Simulation summary

At the DFT-PBEsol level, WMoO₆ (P4/nmm, #129) (biaxially strained by +1.5% in the (001) plane) shows a strain energy of 8.110 meV per atom and an average in-plane normal stress (+ tensile, − compressive) of 6.486 GPa.
At the PW91 level, β-carborundum ((001) plane strained biaxially by +1%, remaining dimensions unchanged) shows a strain energy of 3.102 meV per atom and an average in-plane normal stress (+ tensile, − compressive) of 4.922 GPa.